Crystal; Symmetry; System; Method; Remark; Result
KScTe4; P4/nbm; -; Meep, on r2SCAN with the gap of HSE06; -; metalens zone efficiency at 365 nm 12.2 %
orthorhombic La3SiN4F; Pnma; -; Meep, on r2SCAN with the gap of HSE06; -; metalens zone efficiency at 365 nm 76.2 %
orthorhombic ZnMg2S3; Cmc2_1; -; Meep, on r2SCAN with the gap of HSE06; -; metalens zone efficiency at 365 nm 74.4 %
monoclinic ZnBa2O3; C2/c; -; Meep, on r2SCAN with the gap of HSE06; -; metalens zone efficiency at 365 nm 59.4 %
Tl2TiO3; Pnma; -; Meep, on r2SCAN with the gap of HSE06; -; metalens zone efficiency at 365 nm 76 %
Tl2SnO3; Pnma; -; Meep, on r2SCAN with the gap of HSE06; -; metalens zone efficiency at 365 nm 13.2 %
BiScO4; P2/c; gap: HSE06, wavelength: 365, pitch: 164, height: 292; an index that was given by hand; with an index that was given by hand; "metalens zone efficiency at 365 nm 36.5 %; n_film(365 nm) 2.75; thin-film extinction coefficient (k) at λ = 365 nm 0.22"
pyrochlore Sc2Ge2O7; -; -; Meep, on r2SCAN with the gap of HSE06; -; metalens zone efficiency at 365 nm 60.2 %
Zr2La2O7 pyrochlore; -; -; Meep, on r2SCAN with the gap of HSE06; -; metalens zone efficiency at 365 nm 65.1 %
orthorhombic TaLu3O7; C222_1; -; Meep, on r2SCAN with the gap of HSE06; -; metalens zone efficiency at 365 nm 63.2 %